According to MS2, neutral Se on the S site (SeS) (site 2 of 4) in a sheet of Hf3S4Se2 (27 atoms per supercell, pure elements as reference) (remark: doubtful: it includes the strain energy of another functional's geometry) has a formation energy of 0.45 eV.

According to r2SCAN+D4, the (11-20) surface of HgZnTe2 (R3m) (8.9 Å film) has a calculated smallest direct gap of 1.423 eV.

According to HSEsol, the (110) face of zincblende SiGe (F-43m) (3.9 Å film with H-terminated surfaces) has an ionization energy of 5.47 eV.

At the PBEsol level, the neutral In vacancy (VIn) in La2Ni2In (P4/mbm) (supercell size: 30 atoms) shows a density of states within about 0.4 eV of the Fermi level of 0.722 states/eV per atom.

At the PET-OMAD-S (machine-learned potential) level, the (100) face of SnSi2Ge3 (I-4m2) (4.0 Å film with H-terminated surfaces) shows a surface energy relative to the bulk and H2 molecules of 0.260 J/m².

According to PBEsol, a substitutional Pd impurity at the Pt site (PdPt) in L1₁-ordered PtCu (1-in-16 replacement) has a density of states within about 0.4 eV of the Fermi level of 0.500 states/eV per atom.

At the PBE+D3 level, a neutral N vacancy in γ-Ge3N4 (Fd-3m) (28-atom cell) shows a calculated widest gap near the Fermi level of 0.805 eV and a calculated gap between filled and empty levels of 0.000 eV.

At the MACE-MPA-0 (machine-learned potential) level, a 2D form of Ta3SeS5 (remark: doubtful: the cell and its end members may not have kept one structure) shows an energy of mixing from TaS2 and TaSe2 as such sheets of 0.371 meV/atom.

According to rev-vdW-DF2, the (001) face of TiN (14.9 Å thick) (remark: doubtful: it includes the strain energy of another functional's geometry) has a surface energy of 1.71 J/m2.

According to PBE, the neutral Mg vacancy (VMg) in MgScB4 (Pmmm) (supercell size: 24 atoms) has a density of states within about 0.4 eV of the Fermi level of 0.208 states/eV per atom.

According to HSE06, Al2AsP (P-4m2) (remark: doubtful: it includes the strain energy of another functional's geometry) has an energy of mixing from AlP and AlAs in the F-43m structure of 7.362 meV/atom.

According to HSE06+D3(BJ), a 2D form of AsI3 (P-31m) (3 ML) has an electron affinity of 3.94 eV.